Crystal & Case & Functional & Remark & Result \\
\hline
Cl substituting for Si at the coincidence interface of C54 TiSi2(001) with bcc Ta(110) & one solute atom per 1.18 nm², matched at 6:15 surface cells, rotated by 10.7°, Ta strained by 1.6% and 0.2%, with a the shortest axis and c the longest & r2SCAN meta-GGA & not checked against measurements; an idealized interface, with no sites tried inside the Ta; the conductor would break within itself first & surface segregation energy of a substitutional solute from bulk TiSi$_2$ onto the TiSi$_2$ fracture surface (< 0 when bound) -3.50 eV \\
Si substituting for Ti at the coincidence interface of C54 TiSi$_2$(001) with N-terminated TiN(111) & one antisite atom per 1.38 nm², matched at 7:19 surface cells, rotated by 4.2°, TiN strained by -3.1% and -3.6%, with a the shortest axis and c the longest & r2SCAN meta-GGA & not checked against measurements; an idealized interface, with no sites tried inside the TiN; may depend strongly on the coverage; the fracture surfaces are metastable; the host has moments that may be an artifact; the conductor would break within itself first & surface segregation energy of an antisite defect in bulk TiSi$_2$ to the TiSi$_2$ fracture surface, negative if bound -4.07 eV \\